Calculated properties

With HSE06 ΔSCF on r2SCAN+rVV10 geometries, we obtain for a surface Hf atom (bonded to 6 O, and to Cl of the adsorbate; 3.3 Å below the adsorbate-free surface's top heavy atom) beside intact adsorbed SiMe3Cl on non-crystalline HfO2 carrying 6.7 OH per nm² of surface (coverage 0.84 per nm²) (remark: its lab check passed, but had no case like this; one small patch, and a learned potential made the glass; less sure for a transition metal in a compound) a Hf 4f7/2 core-level shift with respect to the substrate line of 0.29 eV.